Computed values

Ca2Pd2Ag (Immm), (100) surface, 8.9 Å film by OFR2 → workfunction 3.3 eV
Ba2NiZn (11-20) surface (R3m), 4.3 Å film by DFT (PBEsol) → workfunction 2.5 eV
GaSF (R3m), free-standing 2D crystal, 3 layers by TASK (remark: doubtful: the k-mesh, or the interpolation on it, may be too coarse) → workfunction 2.4 eV
CuZn8 (110) surface (I4/mmm), 11.4 Å film by DFT (PBEsol) → workfunction 4.5 eV
SrLaAgIn (F-43m), (110) surface, 8.2 Å film by vdW-DF → workfunction 2.5 eV
YMn2Ga4 (101) surface (I4/mmm), 12.1 Å film by DFT (r2SCAN) → workfunction 4.6 eV
Ba4Sr4Ca5 (100) surface (I4/m), 7.4 Å film by DFT (r2SCAN) → workfunction 2.3 eV
La2Au6Al (11-20) surface (P-3m1), 12.5 Å film by DFT (r2SCAN) → workfunction 4.2 eV
Ag9Cu (110) surface (P4/m), 9.0 Å film by DFT (r2SCAN) → workfunction 4.2 eV
Ta2Ru3 (I4/mmm), (110) surface, 8.9 Å film by rMS-RPBEl → workfunction 4.4 eV
RuNi2Cu (11-20) surface (R3m), 7.7 Å film by r2SCAN+rVV10 → workfunction 4.3 eV
UBi2 (P4/nmm), (100) surface, 4.4 Å film by PBEsol+SOC (remark: not the ground state; doubtful: the cells may differ in a second way, such as a distortion that only some of them made, so their differences needn't come from the stated change) → workfunction 4.4 eV